Formula  Functional  Density of states N(E) averaged over approximately EF ± 0.2 eV [states/eV per atom]  Polycrystalline shear modulus in the Voigt-Reuss-Hill approximation [GPa]  Modulus of elasticity (Hill average) [GPa]  Elastic stiffness c11 [GPa]  Elastic stiffness c12 [GPa]  Elastic stiffness c44 [GPa]
half-Heusler InLiSn  GGA-PBEsol  0.067  23.00  57.69  62.50  27.50  27.61